Simulation summary

r2SCAN molecular dynamics run on (100) silicon substrate, originally bare with buckled dimers in a p(2×2) pattern, that has taken up 1.7 × 10¹⁴ Cl atoms cm⁻², recoil ejection of Cl from the surface, PKA: outermost Cl with 1 Cl–Si bond to the surface, direction: outward normal, cell: 1.18 nm², temperature: 0 K (remark: this method missed its lab check on differences between elements' cohesive energies) finished: threshold recoil energy = 5.02 eV, ratio of the threshold recoil energy to the frozen-atom removal energy = 1.23